[Ag(C3H3N2)2]- in aqueous media, linear, singlet, ligand bound by 2 ring N; ligand, in any protonation state: imidazole / B3LYP-D4/C-PCM with no outer waters / ZPE 314.5 kJ/mol / CN(Ag) 2